First-principles data

| Formula | Space group | Case | Functional | Remark | Result |
|---|---|---|---|---|---|
| gas-phase reaction Ru(chd)(CO)2 + HOSiH2OSiH2OH → RuH(OSiH2OSiH2OH)(chd)(CO)2 | - | second reactant: a molecular model of a pair of neighbouring silanols; surface modeled: silica; chd: 1,3-cyclohexadiene | ωB97M-V//ωB97X-D3(BJ) | not checked against measurements; a proton relay through the neighboring OH wasn't searched, and can be far lower | ΔH‡(298 K) relative to separated reactants on the singlet surface 61.4 kJ mol⁻¹ |
| 3C-SiC | F-43m | interstitial H, charge -1, no free-carrier scattering, 1e20 defects/cm³ | HSE06 (partly with r²SCAN force constants) + T-matrix and Boltzmann transport | the same calculation in r2SCAN missed its lab check on dopants that give free carriers; the defect's scattering is probably a little low; may not be converged in the phonon mesh | κ_lat(200 K) 559 W/m-K; κ_lat(400 K) 254 W/m-K; κ_lat(600 K) 169 W/m-K |
| sphalerite-structure GaN:(Ca,Ta) with 25 at.% Ca and 12.5 at.% Ta relative to all cations | - | stress-free, one quasi-random Ga30Ca12Ta6N48 cell | GGA-PBEsol | the same calculation in HSE06 missed its lab check | calculated energy band gap (counting any defect levels) 1.06 eV |
| gaseous TaOI2 | - | name: diiodooxotantalum | binary-encounter-Bethe (BEB) theory on Hartree-Fock orbitals with an ωB97M-V threshold | not checked against measurements; Hartree-Fock's electronic state may differ from DFT's | total electron impact ionisation cross-section at 70 eV 14.9 Å²; total electron impact ionisation cross-section at 100 eV 14.0 Å²; total electron impact ionisation cross-section at 200 eV 10.7 Å²; total electron impact ionisation cross-section at 500 eV 6.09 Å²; total electron impact ionisation cross-section at 1000 eV 3.66 Å² |